First-principles data

wurtzite beryllium oxide in #186, N interstitial (N$_\text{i}$), charge -1, no free-carrier scattering, 1e20 defects/cm³, 300 K, relaxation-time approximation; PBEsol (partly with r²SCAN force constants) + T-matrix and Boltzmann transport (remark: the same calculation in r2SCAN missed its lab check on dopants that give free carriers; the defect's scattering is probably a little low); phonon frequency at 50% thermal conductivity accumulation 8.5 THz; mean free path below which phonons carry 50% of the heat 41 nm
AlN (aluminum nitride), substitutional Ce impurity at the Al site (Ce$_\text{Al}$), neutral, 1 unpaired electron, 1e20 defects/cm³, 300 K, relaxation-time approximation; HSE06 (partly with r²SCAN force constants) + T-matrix and Boltzmann transport (remark: the same calculation in r2SCAN missed its lab check; leaves out scattering by the defect's spin or reorientation); phonon frequency at 50% thermal conductivity accumulation 6.7 THz; mean free path below which phonons carry 50% of the heat 47 nm
rhombohedral ZnInGaO$_4$ (indium gallium zinc oxide) in #160, substitutional Co impurity at the In site (Co$_\text{In}$), ordered model, charge +1, 1 unpaired electron, no free-carrier scattering, 1e20 defects/cm³, 300 K, relaxation-time approximation; r²SCAN + T-matrix and Boltzmann transport (remark: this method missed its lab check on dopants that give free carriers; the defect's scattering is probably a little low; leaves out scattering by the defect's spin or reorientation; the change in the bonds probably reaches beyond the atoms calculated; the real, disordered material conducts heat much less well); phonon frequency at 50% thermal conductivity accumulation 1.7 THz; mean free path below which phonons carry 50% of the heat 190 nm
sapphire (alumina), Ni interstitial (Ni$_\text{i}$), neutral, 1e20 defects/cm³, 300 K, relaxation-time approximation; r²SCAN + T-matrix and Boltzmann transport (remark: this method missed its lab check); phonon frequency at 50% thermal conductivity accumulation 5.2 THz; mean free path below which phonons carry 50% of the heat 31 nm
zinc-blende AlAs in F-43m, Ni on Al's site, neutral, 3 unpaired electrons, 1e20 defects/cm³, 300 K, relaxation-time approximation; HSE06 (partly with r²SCAN force constants) + T-matrix and Boltzmann transport (remark: the same calculation in r2SCAN missed its lab check; leaves out scattering by the defect's spin or reorientation); phonon frequency at 50% thermal conductivity accumulation 1.7 THz; mean free path below which phonons carry 50% of the heat 340 nm
beta-silicon nitride in #176, substitutional C impurity at the N site (C$_\text{N}$), 2c (on the threefold axis) N site, charge +1, C relaxed off the site, no free-carrier scattering, 1e20 defects/cm³, 300 K, relaxation-time approximation; HSE06 (partly with r²SCAN force constants) + T-matrix and Boltzmann transport (remark: the same calculation in r2SCAN missed its lab check on dopants that give free carriers; the defect's scattering is probably a little low; this method makes the pure crystal's conductivity far too high); phonon frequency at 50% thermal conductivity accumulation 4.0 THz; mean free path below which phonons carry 50% of the heat 370 nm